Calculated properties

HSE06 predicts that KLiZnO2 (C2/m) (+3.6% uniaxial strain along [001]) has a calculated energy band gap of 3.86 eV.

HSE06+D3 gives gallium trichloride (No. 2) (pressure: 2 GPa) a calculated energy band gap of 5.38 eV.

HSE06 gives zinc tungstate (No. 88) a calculated energy band gap of 3.40 eV.

HSE06 predicts that LiSb$_3$O$_4$Br$_2$ (No. 38) has a calculated energy band gap of 2.55 eV.